Calculated properties

Q: What does r2SCAN give for a $\mathrm{H_{i}}^{0}$ center in Al$_{2}$InSb$_{3}$ (I$\bar{4}$m2) (30-atom simulation cell)?
A: The maximum atomic displacement in the host lattice is 0.613 Å.

Q: What does PBE+D3(BJ) give for a sheet of ZrSSe (P3m1) (5 layers)?
A: The mean nearest-neighbour distance is 2.596 Å, the thickness between the outermost atoms is 26.63 Å and the average spacing between adjacent layers is 5.893 Å.

Task: estimate the revPBE result for a $\mathrm{Hf_{La}}$ center in SnLaLiP$_{2}$ (Pmmm) (Hf doping level: 25%).
Answer: DOS near E$_{F}$ (about ±0.4 eV) 0.348 states/eV per atom

Task: estimate the PBEsol result for the (11$\bar{2}$0) surface of AuLaGe (P6$_{3}$mc) (4.5 Å slab).
Answer: WF 3.87 eV

Task: estimate the LDA result for the (111) surface of L12 MnZn3 (Pm-3m) (8.8 Å film) (remark: not the ground state).
Answer: magnetic moment 0.89 μB/atom

Task: estimate the SevenNet-l3i5 (machine-learned potential) result for N substituting for O (site 2 of 4) in Li4SiO4 (P-1) (1 in 16).
Answer: substitutional energy 5.60 eV

Q: What does r2SCAN give for the (010) surface of Sn$_{2}$Sb$_{2}$SeTe$_{4}$ (Cm) (9.1 Å slab) (remark: doubtful: it includes the strain energy of another functional's geometry)?
A: The surface energy is 0.21 J m⁻².

Q: What does vdW-DF-C09 give for a $\mathrm{Pb_{Na}}$ center in PtNa$_{2}$H$_{6}$ (Fm$\bar{3}$m) (site fraction 1/8) (remark: doubtful)?
A: The total spin moment m$_{s}$ of the cell is 0.325 Bohr magnetons and the largest atomic spin magnetic moment is 0.019 Bohr magnetons.

Q: What does SevenNet-l3i5 (machine-learned potential) give for the (10$\bar{1}$0) surface of ZnCu (R$\bar{3}$m) (5.3 Å slab)?
A: The surface energy is 1.11 J m⁻².

Q: What does LDA give for CuAl (R-3m)?
A: The DOS near E$_{F}$ (about ±0.2 eV) is 0.303 states/eV per atom and the average electron speed at the Fermi level is 9.745 10⁵ m/s.

Task: estimate the r²SCAN+D3(BJ) result for a two-dimensional (2D) nanosheet of BiSbSeTe$_{2}$ (R3m) (thickness of 2 layers).
Answer: mean nearest-neighbour distance 3.011 Å, thickness between the outermost atoms 17.37 Å and average spacing between adjacent layers 10.23 Å

Task: estimate the PBE result for the (100) surface of ordered Hf$_{0.5}$Ti$_{0.5}$O$_{2}$ (Pmma) (7.8 Å slab).
Answer: mean nearest-neighbour distance 1.929 Å, extent of the slab's atomic coordinates along the surface normal 6.438 Å and smallest interatomic separation 1.799 Å

Q: What does PBE give for a neutral B vacancy (site 1 of 2) in CrFeB4 (P-6m2) (24-atom cell, from the pure elements) (remark: doubtful: it includes the strain energy of another functional's geometry)?
A: The E$_{f}$ is 2.51 eV.

Q: What does optB88-vdW give for a $\mathrm{Y_{Zr}}$ center in TiZrSr$_{2}$O$_{6}$ (I4/m) (site fraction 1/4)?
A: The computed largest eigenvalue gap in the neighborhood of the Fermi level is 2.768 eV and the computed highest occupied to lowest unoccupied eigenvalue gap is 0.000 eV.

Task: estimate the PET-OMat-S (machine-learned potential) result for the (010) surface of Al$_{2}$GaPAs$_{2}$ (Imm2) (18.0 Å slab).
Answer: surface energy 0.73 J m⁻²

Task: estimate the PBE result for the (11$\bar{2}$0) surface of ordered InAs$_{0.5}$Sb$_{0.5}$ (P3m1) (9.1 Å slab).
Answer: mean nearest-neighbour distance 2.706 Å, extent of the slab's atomic coordinates along the surface normal 7.684 Å and smallest interatomic separation 2.636 Å

Task: estimate the rev-vdW-DF2 result for a two-dimensional (2D) nanosheet of boron nitride (P$\bar{6}$m2) (thickness of 2 layers) (remark: doubtful).
Answer: VBM depth below vacuum 6.04 eV

Task: estimate the PBE+D4 result for the (11$\bar{2}$0) surface of Zn$_{2}$HgCdS$_{4}$ (P3m1) (10.0 Å slab).
Answer: VBM depth below vacuum 5.87 eV

Q: What does PBEsol give for a $\mathrm{V_{N}}^{0}$ center in wurtzite indium mononitride (P6$_{3}$mc) (in the indium-rich limit, using a cell of 36 atoms)?
A: The E$_{f}$ is 1.50 eV.

Q: What does PBE give for Zr$_{3}$Si$_{3}$N$_{8}$ (C2)?
A: The conduction-band effective mass is 0.72 m0.

Task: estimate the WC result for the (010) surface of MgCdZn2Te4 (Cm) (11.2 Å film).
Answer: computed E$_{g}$ 1.62 eV

Task: estimate the PBE result for hexagonal lanthanum trichloride (P6$_{3}$/m).
Answer: average volume per atom 27.4 A^3/atom

Q: What does PET-OMAD-S (machine-learned potential) give for ordered Sn$_{0.25}$Si$_{0.75}$ (P3m1)?
A: The heat of formation is 0.13 eV atom⁻¹.

Task: estimate the PW91 result for PtPd3Ge2Si2 (Pm).
Answer: DOS near E$_{F}$ (about ±0.4 eV) 0.289 states/eV per atom